Simulation summary

[PBEsol ΔSCF on r2SCAN+rVV10 geometries] bare Rh(111), Cl atom (bonded to Mo, and to 2 Rh of the surface; one of 2 alike) of intact adsorbed MoOCl4, coverage 1.01 per nm² (remark: its lab check passed, but had no case like this; at best metastable, as a reacted form is lower): Cl 2p3/2 BE (vs. E_F, one-point calibration to experiment) = 198.99 eV
[DFT (PBEsol)] α-cristobalite SiO2(101) slab bearing 4.9 single silanols (≡Si-OH) per square nanometer of surface, band of the O-H stretch of OH bonded to Hf and Sn (one mode per cell) at the reacting site after the step Sn-O-H* + HfCl4 → Sn-O-HfCl3* + HCl (earlier: SnCl4 binds at O-H and loses Cl as HCl, then H2O replaces the grafted group's Cl with OH, releasing HCl (three times)), 1.6 nm² cell (remark: such values missed their lab check in r2SCAN+rVV10; the product may have lower forms): band position (harmonic approximation) = 3674 cm^-1
[r2SCAN+rVV10] bare W(110), C atom (bonded to 3 H and N; one of 6 alike) of intact adsorbed ZrCp(NMe2)3, coverage 0.88 per nm² (remark: partly dissociated, with a bond stretched by over 18%): minimum bond distance r_min(C–H) = 1.09 Å, maximum C–H bond length = 1.10 Å, length of the C–N bond = 1.47 Å, height z (z = 0 at the top heavy atom of the adsorbate-free surface) = 3.0 Å
[PBEsol on HSE06 geometries] θ-Al2O3 (C2/m), Hf on Al's site next to Si on Al's site, charge -1, spin 1/2, on the Al site with 4 O at a mean 1.77 Å and the Al site with 6 O at a mean 1.93 Å, about Cs symmetry, nucleus: Si with 4 O at 1.68 to 2.11 Å, part of the defect, 2.63 Å from the atom with the most spin: ∫(ρ↑ − ρ↓) dV over the atom's Voronoi cell = 0.018 electrons
[r2SCAN+rVV10] layered hexagonal (held flat) AlN with Mg on 12.5% of the cation sites and Hf on 12.5% of the cation sites, with the dopants filling whole columns along c, stress-free, Al36Mg6Hf6N48 cell: CN_eff(N) = 4.4, average bond length of N = 1.981 Å
[r2SCAN meta-GGA] a-InGaZnO (In:Ga:Zn = 2:3:1), O atom (bonded to 1 In and 2 Zn at 1.90 to 2.07 Å), defect-free, quenched sample 8 (remark: such values missed their lab check; a learned potential made the glass): ¹⁷O NMR quadrupolar coupling parameter C_Q = 5.70 MHz, η_Q = 0.61
[r2SCAN ΔSCF] a-InGaZnO (In:Ga:Zn = 3:2:1), In atom (with a share of the trapped electrons; neighbours O at 2.15, 2.25, 2.37 and 2.55 Å; nearest metal In at 3.16 Å; 2.63 Å from the defect) at interstitial H (charge -1; as a hydroxyl; nearest metals In at 2.6 Å, Ga at 2.6 Å, In at 2.6 Å, In at 2.6 Å and Ga at 2.9 Å) (remark: not checked against measurements; a learned potential made the glass; it may ionize in a larger cell; metals trap two of the electrons, and in HSE06 such forms are almost never as stable as charge +1; without the cell's charged background, about 0.2 eV higher per unit of positive charge): In 3d XPS binding energy shift vs. the mean over In atoms in the defect-free film = -0.70 eV
[HSE06 at r2SCAN's lattice] 3C-SiC (F-43m), (H_{i} + V_{Si}) complex, 3C polytype, charge -1, C3v symmetry, local vibrational mode: the 2nd highest of 2, a bend or wag of H across its bond to C, 2-fold degenerate: harmonic wavenumber ν̃ = 1032 cm^-1
[PBE0-D3(BJ)/SMD//B3LYP-D4 with 12 explicit outer waters] reaction [Y(C2H4NO2)(H2O)6]²⁺ ⇌ [Y(C2H4NO2)(OH)(H2O)5]⁺ + H⁺ in aqueous solution, ligand, in any protonation state: glycinate (remark: the same calculation in ωB97M-V/SMD missed its lab check; the method's mean absolute error on like measurements is 2.2 log units): pKa (25 °C) = 6.6
[LAK on r2SCAN geometries] amorphous In-Ga mixed oxide with a molar In-to-Ga ratio of 3:1, O atom (bonded to 2 In and 1 Ga; 3.91 Å from the defect) at interstitial H (charge -1; as H on metal; nearest metals In at 1.8 Å, In at 2.1 Å, In at 2.8 Å, In at 2.9 Å and In at 3.5 Å) (remark: such values missed their lab check; a learned potential made the glass; usually not the lowest form at this charge): ¹⁷O NMR quadrupolar coupling parameter C_Q = 5.09 MHz
[PBEsol ΔSCF on r2SCAN geometries] HfO2 (amorphous) contacted on both sides by Ti3AlC(001), Al atom (bonded to 1 H at 1.78 Å, 1 O at 1.97 Å and 4 Ti at 2.74 to 2.88 Å; bonded to the added H; in the electrode's outer plane) at interstitial H (0.9 Å outside the electrode's outer plane) in a stack (remark: atoms' shifts narrowly missed their lab check; one small model of the interface; the stack's own moments are left out; the frozen core made Al's shifts 12% off in test molecules): Al 2p core-level shift relative to the mean binding energy inside the defect-free electrode = 0.59 eV, aluminum 2p chemical shift excluding final-state screening, referred to the average photoemission line inside the electrode when the defect is not present = 0.47 eV, final-state (FS) part of the aluminum 2p photoemission shift from the average line inside the electrode before the defect is introduced = 0.12 eV
[r2SCAN meta-GGA] amorphous In-Ga mixed oxide with a molar In-to-Ga ratio of 1:1, O atom (bonded to 2 In and 1 Ga at 1.82 to 2.10 Å), defect-free, quenched sample 6 (remark: such values missed their lab check; a learned potential made the glass): ¹⁷O NMR quadrupolar coupling parameter C_Q = 4.95 MHz, η_Q = 0.20
[r2SCAN on r2SCAN+rVV10 geometries] β-Si3N4(0001) (6.0 NH2/nm², 6.0 NH/nm²), C atom (in a molecule with no bond to the surface; bonded to H and 2 C; one of 4 alike) of intact adsorbed benzotriazole, coverage 0.67 per nm²: ground-state partial charge on C from Bader analysis = -0.04 e, C Bader charge (core-hole state, incl. hole charge) = -1.23 e, screening electrons gained by the adsorbate with the core hole (Bader count, which overstates charge transfer) = 0.09, range (max − min) of C 1s shifts over like atoms in the initial-state approximation = 0.10 eV
[r2SCAN-D4//ωB97X-D3(BJ)] the gas-phase protolysis SiCl(NH2)3 + NH3 → Si(NH2)4 + HCl (remark: the same calculation in ωB97M-V missed its lab check on activation energies): H(TS) − ΣH(isolated starting reactants) at 298 K for step 2 of 2 on the singlet path = -12.6 kJ/mol
[a collision-limit estimate on CCSD(T)//PBE0-D3(BJ)] gas-phase reaction TiCpCl3 → TiCpCl2 + Cl (remark: not checked against measurements): log10 of an upper bound on the high-pressure rate constant in s⁻¹ at 200 °C = -21.9, log10 of an upper bound on the high-pressure rate constant in s⁻¹ at 300 °C = -15.2, log10 of an upper bound on the high-pressure rate constant in s⁻¹ at 400 °C = -10.4
[LAK with a full core hole on r2SCAN geometries] a-InGaZnO (In:Ga:Zn = 3:1:1), O atom (neighbours Ga at 1.82 Å (which has 4 O), Zn at 1.97 Å (4 O), In at 2.11 Å (5 O)), defect-free, quenched sample 7, 1 eV broadening, energy scale calibrated to ZnO's measured peak (remark: not checked against measurements; a learned potential made the glass): oxygen K-edge photoabsorption cross section at peak 1 of 3 = 0.95 Mb, cross section at the 2nd of 3 maxima in the O K-edge NEXAFS = 0.98 Mb, oxygen K-edge X-ray absorption cross section at peak 3 of 3 = 0.47 Mb
[r2SCAN meta-GGA] interstitial Ir in a-C:H (36 at.% H), charge -1, mean over cells' lowest sites (remark: this method missed its lab check; the glass is a bond-switching model; charge or spin leaves the guest in some cells): shortest Ir–X distance (X = any atom) = 1.57 Å
[DD-PBE0 on HSE06 geometries] Ge, (O_{i} + N_{Ge}) complex, at the measured lattice, charge 0, spin 1/2, about C1 symmetry, nucleus: Ge with 4 Ge at 2.45 Å, 4.03 Å from the atom with the most spin, the lower in isotropic coupling's size of 2 such (remark: rough, as it's sensitive to the k-mesh; the isotropic part lacks core polarization): ⁷³Ge Fermi contact hyperfine interaction = -9.22 MHz, uniaxial part (A∥ − A_iso)/2 of the Ge-73 hyperfine tensor = -2.02 MHz
[transition-state theory on RPBE with PBEsol's prefactor] a single Ir adatom at a close-packed step of V(110) (remark: the same calculation in r2SCAN+rVV10 missed its lab check on barriers; the program warned about an electronic state): per-path rate constant for adatom hopping on the terrace at 25 °C = 54000 s⁻¹, per-path rate constant for adatom hopping on the terrace at 100 °C = 1.7e+06 s⁻¹, per-path rate constant for adatom hopping on the terrace at 250 °C = 8.3e+07 s⁻¹, per-path rate constant for adatom hopping on the terrace at 400 °C = 7.3e+08 s⁻¹
[LAK on r2SCAN geometries] amorphous In-Ga mixed oxide with a molar In-to-Ga ratio of 2:1, O atom (bonded to 3 In and 1 Ga; 3.17 Å from the defect) at an O vacancy (charge 0; the missing O was bonded to 2 In and 1 Ga; nearest metals In at 1.6 Å, Ga at 1.7 Å, In at 2.6 Å, In at 3.3 Å and In at 3.6 Å) (remark: such values missed their lab check; a learned potential made the glass): ¹⁷O NMR quadrupolar coupling parameter C_Q = 1.01 MHz
[DFT (PBEsol)] RuAl (Pm-3m), adsorbed atomic O on the (110) surface, unreconstructed, with the step along [1-11], on the vicinal (5 4 -1) surface with terraces 10.9 Å wide, one O per 10.3 Å of step, with O at the step, bonded to 1 Al of the terrace, 1 Ru of the terrace and 1 Ru of the step's edge: height relative to the unrelaxed step edge = 1.02 Å, Δx from the unrelaxed step edge (+x towards the lower terrace) = -1.70 Å, shortest O-Al interatomic distance = 1.80 Å
[LAK + Landauer transport] L1₂ Al3Sc Σ3 (112)[1-10] symmetric tilt grain boundary with Cu replacing Sc, 1.22 solute atoms per nm² (remark: the same calculation in r2SCAN missed its lab check on pure metals' clean boundaries; the solute changed the boundary's structure; may not be converged): solute contribution to the specific grain boundary resistance = -0.070 fΩ m², area-specific resistance = 1.71 fΩ m², average electron reflection coefficient = 48.9 %, ballistic Landauer conductance per unit area = 0.2867 ×10¹⁵ S/m²
[ωB97M-V/SMD//B3LYP-D4] Si-N bond breaking by aqueous NH4⁺/HF2⁻ etchant in the Si nitride model cluster Si(NH2)2F-NHSiH3, 3 further explicit waters, etchant at 1 mol/L, its parts already together, associative path (remark: this method missed its lab check): E_el(INT3, adduct) − E_el(separated reactants) = -124.8 kJ/mol, electronic energy of the 4th TS (H is transferred) minus the sum of the electronic energies of the isolated reactants = -121.0 kJ/mol, ΔE_elec of adduct IM4 relative to the isolated reactants = -153.2 kJ/mol, fifth transition-state electronic energy relative to separated reactants (H-transfer step) = -107.1 kJ/mol, electronic energy of the fifth intermediate (adduct) relative to the separated reactants = -143.9 kJ/mol, relative electronic energy of TS6 (Si-N breaking) vs. separated reactants = -103.3 kJ/mol
[HSE06 hybrid DFT] ordered Mg0.125Zn0.875Se (F-43m), C_{Mg} center, an ordered alloy (remark: a further charge may be stable): highest stable defect charge state = 2 e, lowest stable charge state = 0.00 e